First-principles data

According to r2SCAN meta-GGA, Ta2Si2O12S (Cc) has a distance to the next valence band of 0.16 eV.
At the r2SCAN meta-GGA level, La2Ni3Si5 (Ibam) shows a mean Bader basin volume (La) of 19.6 Å³, a mean Bader basin volume (Ni) of 14.4 Å³ and a mean Bader basin volume (Si) of 16.0 Å³.
According to r²SCAN+U, ScNiTeO6 (P4_2nm) has a mean Bader basin volume (Ni) of 7.8 Å³, a mean Bader basin volume (Sc) of 8.2 Å³, a mean Bader basin volume (Te) of 8.6 Å³ and a mean Bader basin volume (O) of 12.5 Å³.
At the r²SCAN+U level, URbF5 (P2_1/c) shows a magnetisation of 0.20 T.
According to r2SCAN meta-GGA, ZnAg (I4_1/amd) has an absorption of a small sphere in water (400 to 700 nm) of 15 μm²/μm³ and an absorption of a small sphere in water (700 to 1350 nm) of 2.1 μm²/μm³.
At the r2SCAN meta-GGA level, Na5AgO4 (C2/m) shows an electron density of states mass of 1.8 m_e, an effective density of conduction states at 300 K of 6.2e+19 per cm³, a distance to the next conduction band of 2.57 eV, a hole mass of 10 m_e, a hole density of states mass of 18 m_e and an effective density of valence states at 300 K of 1.9e+21 per cm³.
According to r²SCAN shifted to the HSE06 gap, BaMg(SO4)2 (R-3) has a refractive index at long wavelengths of 1.64, an electronic permittivity of 2.70, a refractive index at 589 nm of 1.66, a birefringence at long wavelengths of 0.021, a birefringence at 589 nm of 0.022 and a Abbe number of 83.
At the r2SCAN meta-GGA level, Ir4La2Ge3P (P-4m2) shows a volume of 18.4 Å³/atom.
At the r²SCAN+rVV10 level, Na2BaPuCl8 (P2/m) shows an electron mass (along a) of 3.3 m_e.
At the r2SCAN meta-GGA level, SnCu4Cr (F-43m) shows a reflectance (450 nm) of 60 %, a reflectance (550 nm) of 70 %, a reflectance (633 nm) of 68 % and a reflectance (650 nm) of 68 %.
According to r²SCAN+rVV10, YTlFr2I6 (Fm-3m) has a mean Bader charge (Fr) of 0.88 e, a mean Bader charge (Tl) of 0.59 e, a mean Bader charge (Y) of 1.96 e and a mean Bader charge (I) of -0.72 e.
At the r2SCAN meta-GGA level, Ba4AgTi3O12 (Im-3m) shows an absorption of a small sphere in water (400 to 700 nm) of 6.1 μm²/μm³ and an absorption of a small sphere in water (700 to 1350 nm) of 20 μm²/μm³.
At the r2SCAN meta-GGA level, InPr2Ge2 (P4/mbm) shows an interband ε2 (0.5 eV) of 27, an interband ε2 (0.75 eV) of 22, an interband ε2 (1 eV) of 26, an interband ε2 (1.25 eV) of 28, an interband ε2 (1.5 eV) of 26 and an interband ε2 (2 eV) of 25.
At the r2SCAN meta-GGA level, Sc6CuAu5 (Cmmm) shows a resistivity times mean free path along worst axis of 14.6 ×10⁻¹⁶ Ω m².
At the r²SCAN+rVV10 level, CuLiI2 (I-42d) shows an electron effective mass of 0.29 m_e.
According to r²SCAN+U, Li4MnNbW2O12 (P1) has a Neel temperature of 19 K, a mean field temperature of 29 K, a Curie Weiss temperature of 12 K, a magnon bandwidth of 5.7 meV, a fastest magnon speed of 1.7 km/s and a slowest magnon speed of 0.45 km/s.